Simulation summary

tetragonal CuIn5Se8 (P-42m), +2% isotropic strain within the (001) plane / DFT (PBEsol) / lattice strain perpendicular to the (001) planes: -2.193 %
tetragonal NaLiCl2 (P4/mmm), -4.5% isotropic strain within the (001) plane / DFT (PBE) / lattice strain perpendicular to the (001) planes: 3.039 %
tetragonal In3AsSb2 (I4/mmm), -1.5% isotropic strain within the (001) plane / DFT (PBE) / lattice strain perpendicular to the (001) planes: 0.734 %
tetragonal rutile SnO2, +0.5% isotropic strain within the (001) plane / DFT (PBE) / lattice strain perpendicular to the (001) planes: -0.339 %
Sr2RuNbO6 (I4/m), -0.5% biaxial strain in the (001) plane / DFT (PBE) / lattice strain perpendicular to the (001) planes: 0.354 %
Pb4SnSe5 (I4/mmm), -2% biaxial strain in the (001) plane / DFT (PBE) / lattice strain perpendicular to the (001) planes: 0.398 %
tetragonal Cd2SSe (P-4m2), -1.2% isotropic strain within the (001) plane / DFT (PBE) / lattice strain perpendicular to the (001) planes: 1.657 %
tetragonal RbKBrI (P4/mmm), +1.2% isotropic strain within the (001) plane / DFT (PBE) / lattice strain perpendicular to the (001) planes: -0.381 %
tetragonal La2Mn3AuSi4 (P-4m2), +0.5% isotropic strain within the (001) plane / DFT-LDA / lattice strain perpendicular to the (001) planes: -0.656 %
tetragonal FePd3Cu3Al (P-4m2), +0.8% isotropic strain within the (001) plane / DFT (PBEsol) / lattice strain perpendicular to the (001) planes: -0.992 %
Fe2Co2N (P4/mmm), -0.8% biaxial strain in the (001) plane / DFT (PBE) / lattice strain perpendicular to the (001) planes: 0.522 %
Co2B (I4/mcm), -1.5% biaxial strain in the (001) plane / DFT (PBE) / lattice strain perpendicular to the (001) planes: 1.681 %
tetragonal NiFe (P4mm), -1.5% isotropic strain within the (001) plane / DFT (PBE) / lattice strain perpendicular to the (001) planes: 1.516 %
GaAlP2 (P-4m2), +0.5% biaxial strain in the (001) plane / DFT (PBE) / lattice strain perpendicular to the (001) planes: -0.441 %
MgScS2I (I-4m2), +0.75% biaxial strain in the (001) plane / r2SCAN meta-GGA / lattice strain perpendicular to the (001) planes: -0.803 %
tetragonal TaRu, -2% isotropic strain within the (001) plane / DFT (PBE) / lattice strain perpendicular to the (001) planes: 2.535 %
chalcopyrite ZnSiAs2 (I-42d), -3% biaxial strain in the (001) plane / DFT (PBEsol) / lattice strain perpendicular to the (001) planes: 2.889 %
tetragonal Li6O2ClBr (P4/mmm), -1% isotropic strain within the (001) plane / r2SCAN meta-GGA / lattice strain perpendicular to the (001) planes: 0.717 %
tetragonal SnSiO4 (I4_1md), -2.4% isotropic strain within the (001) plane / r2SCAN meta-GGA / lattice strain perpendicular to the (001) planes: 1.418 %
tetragonal YSc2AlN4 (I-4m2), +1.5% isotropic strain within the (001) plane / DFT (PBEsol) / lattice strain perpendicular to the (001) planes: -0.804 %
tetragonal TaSbV2O10 (P4), +0.8% isotropic strain within the (001) plane / DFT (PBEsol) / lattice strain perpendicular to the (001) planes: -0.117 %
tetragonal CuFe7C2 (P4/mmm), -1.5% isotropic strain within the (001) plane / DFT-LDA / lattice strain perpendicular to the (001) planes: 0.925 %
tetragonal LaAgPb5 (P4/mmm), +1.5% isotropic strain within the (001) plane / DFT (PBEsol) / lattice strain perpendicular to the (001) planes: -2.022 %
tetragonal SnGeC14 (P-4m2), -1% isotropic strain within the (001) plane / DFT (PBE) / lattice strain perpendicular to the (001) planes: 0.483 %
tetragonal Ca2Pb3Sn3 (P-4m2), -0.75% isotropic strain within the (001) plane / DFT (PBEsol) / lattice strain perpendicular to the (001) planes: 0.916 %
tetragonal HgInGaTe4 (I-4), +0.75% isotropic strain within the (001) plane / DFT (PBE) / lattice strain perpendicular to the (001) planes: -0.805 %
ZnHgI4 (P-4m2), -1.2% biaxial strain in the (001) plane / PBE+D3(BJ) / lattice strain perpendicular to the (001) planes: 1.366 %
tetragonal NaTmO2 (I4_1/amd), +1.5% isotropic strain within the (001) plane / DFT (PBE) / lattice strain perpendicular to the (001) planes: -1.485 %
CuAu-ordered AlGaN2, -1% isotropic strain within the (001) plane / DFT (PBEsol) / lattice strain perpendicular to the (001) planes: 1.093 %
tetragonal InAlSb2 (P-4m2), -1.5% isotropic strain within the (001) plane / DFT (PBE) / lattice strain perpendicular to the (001) planes: 1.456 %
tetragonal Y5Ni2Bi (I4/mcm), +1.2% isotropic strain within the (001) plane / DFT (PBEsol) / lattice strain perpendicular to the (001) planes: -1.612 %
LiOH (P4/nmm), -1% biaxial strain in the (001) plane / r²SCAN+D3(BJ) / lattice strain perpendicular to the (001) planes: 1.113 %